DFT results

According to r2SCAN+rVV10, Au_5 on single-layer MoSe2 (lowest-energy non-flat-lying structure) (remark: the program warned about an electronic state) has a shortest Au-Au distance within the cluster of 2.63 Å, a shortest distance to a surface Se atom of 2.47 Å, a net Bader charge on the cluster of -0.12 e, a net Hirshfeld spin moment on the cluster of 0.5 μB and an adhesion energy against the free cluster frozen in this shape (positive if bound) of 2.32 eV.